First-principles data

Calculations on an O atom (bonded to 2 Ga and 1 Zn at 1.83 to 1.96 Å) in a-InGaZnO4 obtained at a quenching rate of 270 K ps⁻¹ (defect-free, melt-quenched sample 3) with DFT (r2SCAN) (remark: such values missed their lab check; a learned potential made the glass) yield a ¹⁷O quadrupolar coupling constant C_Q of 5.04 MHz and an asymmetry parameter η of the electric field gradient tensor of 0.77.
Calculations on the hydrogen-hydrogen pair (H_i–H_i) in alpha-alumina (space group R-3c) (charge +1, spin 1/2, about C1 symmetry, nucleus: O with 4 Al at 1.87 to 2.01 Å and 1 H at 1.94 Å, 1.94 Å from the atom with the most spin) with hybrid DFT (HSE06) (remark: this charge is never the stable one) yield a ¹⁷O HFC principal value Aii (lowest in magnitude) of -22.6 MHz, an intermediate-magnitude principal value of the ¹⁷O hyperfine tensor of -22.7 MHz, a principal component of A(¹⁷O) with the largest absolute value of -53.3 MHz and a core-polarization contribution to the ¹⁷O isotropic hyperfine coupling constant of 7.74 MHz.
Calculations on the ligand transfer F* + CCl4 → Cl* + CFCl3, which hands Cl to a top Zn atom (originally bonded to 4 F and 1 O) on fluorinated wurtzite ZnO(10-10), with 11.9 F per nm² (1.34 nm² cell) with RPBE//r2SCAN+rVV10 (remark: r2SCAN+rVV10 missed its lab check on barriers; a higher saddle may lie on the way; the surface is metastable, as it has a lower form) yield a reaction barrier with respect to the adsorbed reactant of 1.09 eV, an ETS − E_separated reactants of 1.54 eV and an energy barrier of the back reaction from an intermediate of 0.55 eV.
With HSE06 ΔSCF on r2SCAN geometries, we obtain for rhodium replacing zirconium (RhZr) in monoclinic zirconia (space group P2_1/c) (charge -1, atom: Zr with 7 O at 2.06 to 2.30 Å, 3.6 Å from the defect) (remark: such values missed their lab check, which had only other elements) a Zr 3d core-level shift relative to the perfect crystal of -0.41 eV.
Calculations on zirconium replacing aluminum (ZrAl) in aluminum nitride (AlN) (most favourable atomic arrangement for each defect charge) with hybrid DFT (HSE06) (remark: not checked against measurements) yield a lowest eigenvalue of the elastic dipole tensor in charge state 0 (positive for lattice expansion) of 7.6 eV, an intermediate eigenvalue of the elastic dipole tensor in charge state 0 (positive for lattice expansion) of 13.8 eV and a maximum eigenvalue of the elastic dipole tensor Pij for q = 0 (positive = expansive) of 17.2 eV.
Calculations on Te-doped 3C-SiC (F-43m, 7.6×10²⁰ cm⁻³, 1.56% of C sites substituted) (periodic dopants in the neutral charge state, lattice vectors of the r2SCAN-relaxed undoped host, spin-orbit effects omitted) with DFT (r2SCAN) (remark: the same calculation in HSE06 missed its lab check) yield a theoretical doping-induced band gap change between the host-like band edges of -0.151 eV.
Calculations on the gas-phase ligand exchange CoCp2 + AlH3 → CoHCp + AlH2Cp with ωB97X-D3(BJ) yield a transition-state entropy at 298 K and 1 bar (relative to the separated reactants, doublet path, step 1 of 2) of -146.5 J/(mol K) and a zero-point contribution to the transition-state enthalpy (relative to the separated reactants, doublet path, step 1 of 2) of 8.9 kJ/mol.
With HISS, we obtain for fluorine substituting for oxygen in amorphous indium gallium oxide with In:Ga = 1:5 (O site, originally CN = 3 with r(O–Ga) = 1.87, 1.91, 1.92 Å) (remark: a learned potential made the glass; not checked against measurements; one site in one model; includes a lasting rearrangement of the glass) an energy of reaction of ½F2 with the oxygen vacancy of charge 0 to give a filled site of charge +1 (Fermi level at the bottom of the conduction band, negative if energetically favourable) of -4.36 eV and an energy of reaction of ½F2 with the oxygen vacancy of charge +2 to give a filled site of charge +1 (Fermi level at the bottom of the conduction band, negative if energetically favourable) of -4.70 eV.